First-principles data

Within BEEF-vdW, Ba2Hg3Ga (Pmm2, #25) is found to have a formation enthalpy of -0.4 eV/atom. Zr3AuZn2 (P4/mmm, #123) was studied in LDA, where its formation enthalpy equals -0.3 eV/atom. Zr2HfGa5 (I4mm, #107) was studied in LDA, where its mean atomic volume equals 17 Å³/atom. Within PBEsol, SrZn3Al4 (P4/mmm, #123) is found to have a formation enthalpy of -0.2 eV/atom.